At the rVV10 level, InGaBN<sub>3</sub> (space group Amm2, No. 38) shows a calculated band gap of 0.39 eV.
According to DFT (PBEsol), zinc-blende SiGe has a calculated smallest direct gap of 1.649 eV.